amorphous MoO$_3$ (a proxy for native Mo oxide) versus amorphous SiO$_2$ at OH coverages of 4.1 and 4.1 nm⁻² respectively, initial uptake of tricarbonyl(trimethylenemethane)ruthenium after the inhibitor 3-hexyne (100 Pa; a layer with a one-molecule gap in each cell wherever it stays), precursor pressure of 10 Pa by transition-state theory on HSE06-D3(BJ)//r2SCAN+rVV10 (no better than guessing on published processes) (remark: r2SCAN+rVV10 missed its lab check on sticking probabilities; first steps on ideal surfaces, not a film's selectivity; one patch of a glass that a learned potential made; the reference surface relaxed to a lower form; the slab has a lower form; this approach missed its lab check on selectivity; uptake on oxidised Mo is rough) => log10 of the uptake rate on oxidised Mo over that on SiO2 (150 °C) 2.9